DFT results

compound	case	functional	shortest C–Rh bond length between adsorbate and surface [angstrom]	r$_{max}$(C–C), adsorbate-internal bonds [angstrom]
C$_{6}$H$_{6}$ adsorbed on CO-precovered Rh(111) with 7.9 CO per nm²	surface cell area 1.01 nm²	rev-vdW-DF2	2.21	1.45